Crystal	Space group	Case	Theory	Remark	Result	expt.
B2 RuTi	-	+0.75% uniaxial strain along [111]	DFT-PBEsol	-	electronic DOS in a window of about ±0.2 eV centered on the Fermi energy 0.253 states/eV per atom; average Fermi velocity 7.329 10⁵ m/s; ΔE vs. the undeformed cell 0.502 meV atom⁻¹; uniaxial tensile stress (negative in compression) 1.773 GPa	-
W2MoTe6	C2/m	-	rev-vdW-DF2	-	electronic DOS in a window of about ±0.2 eV centered on the Fermi energy 0.476 states/eV per atom	-
FePtNi4	Cmmm	+4.5% biaxial strain in the (100) plane	OFR2	-	electronic DOS in a window of about ±0.2 eV centered on the Fermi energy 0.989 states/eV per atom; spin polarisation in the vicinity of the Fermi level -66.33 %; highest spin magnetic moment among all atomic sites 3.058 μ_B	-
titanium vanadium chromium carbide TiV2CrC4	R3m	on the lattice of ZrV2CrC4	DFT-PBEsol	-	electronic DOS in a window of about ±0.2 eV centered on the Fermi energy 0.587 states/eV per atom; spin polarisation in the vicinity of the Fermi level 16.89 %; highest spin magnetic moment among all atomic sites 1.401 μ_B	-
Cr2ZnN	P63/mmc	-	DFT (r2SCAN)	-	electronic DOS in a window of about ±0.2 eV centered on the Fermi energy 0.681 states/eV per atom	-
Ir3Co5	Pmm2	-	BEEF-vdW	-	electronic DOS in a window of about ±0.2 eV centered on the Fermi energy 1.228 states/eV per atom; spin polarisation in the vicinity of the Fermi level 4.24 %; highest spin magnetic moment among all atomic sites 1.761 μ_B	-
Pd-In-Sn compound Pd3InSn2	P-6m2	-	DFT (LDA)	-	electronic DOS in a window of about ±0.2 eV centered on the Fermi energy 0.508 states/eV per atom	-
Pd2Ni3GeSi3	Amm2	+2.4% shear strain between [010] and [100]	DFT-PBEsol	doubtful	electronic DOS in a window of about ±0.2 eV centered on the Fermi energy 0.334 states/eV per atom	-
Ga2InN2Sb	P3m1	on the lattice of InAl2N2Sb	rev-vdW-DF2	-	electronic DOS in a window of about ±0.2 eV centered on the Fermi energy 0.199 states/eV per atom	-
ordered In0.75Ga0.25P0.5Sb0.5	Pm	-	DFT-PBEsol	-	electronic DOS in a window of about ±0.2 eV centered on the Fermi energy 0.103 states/eV per atom	-
3R-Ta2CS2	R-3m	+2% biaxial strain in the (0001) plane	rVV10	-	electronic DOS in a window of about ±0.2 eV centered on the Fermi energy 0.295 states/eV per atom; ΔE vs. the undeformed cell 12.27 meV atom⁻¹; average in-plane stress (σ_xx + σ_yy)/2 (tensile > 0) 5.905 GPa	-
L12 PtFe3	Pm-3m	-	PBEsol+SOC	-	electronic DOS in a window of about ±0.2 eV centered on the Fermi energy 1.104 states/eV per atom; highest spin magnetic moment among all atomic sites 2.615 μ_B; largest magnitude of the atomic orbital moment μ_L 0.081 μ_B; energy relative to the P2/m phase -20.55 meV atom⁻¹	ordered moment = 2.7 μB (ordered fcc, for Fe)